PBEsol+SOC predicts that trigonal intermetallic Fe9PtPd2(0001) [P-3m1] (6.4 Å thick film) has a magnetic moment of 2.19 μB/atom.
DFT (LDA) gives cubic intermetallic WMn2Al(110) [Fm-3m] (8.3 Å thick film) a magnetic moment of 0.45 μB/atom.
HSEsol gives cubic DyBa2SbS6 [Fm-3m] a magnetic moment of 0.50 μB/atom.
hybrid DFT (HSE06) predicts that tetragonal CrMn2CGe(100) [I4/mcm] (7.8 Å thick film) has a magnetic moment of 1.77 μB/atom.
PBEsol+SOC predicts that the (11-20) surface of Co3Ni2 [R-3m] (3.7 Å film) has a magnetic moment of 1.35 μB/atom.
DFT (r2SCAN) gives FeCo6Ni5 [Immm] a magnetic moment of 1.46 μB/atom.
r2SCAN+D3(BJ) predicts that VPt2S3Se3 [Cm] has a magnetic moment of 0.11 μB/atom.
HSE12s gives the (100) surface of GdAu2Si2 [I4/mmm] (8.5 Å film) a magnetic moment of 1.48 μB/atom.
DFT-PBEsol gives the (001) surface of Fe2Co [Fmmm] (11.9 Å film) a magnetic moment of 2.30 μB/atom.
r2SCAN+rVV10 gives Tl2MnSnCl6 [R-3] (remark: not the ground state) a magnetic moment of 0.50 μB/atom.
DFT (r2SCAN) gives a (100) slab of intermetallic RhCo2Pt (≈7 Å thick, Co → Al substitution at the outermost Co sites) a magnetic moment of 0.65 μB/atom.
r2SCAN+SOC gives monoclinic SmRbC2O6 [C2/c] a magnetic moment of 0.50 μB/atom.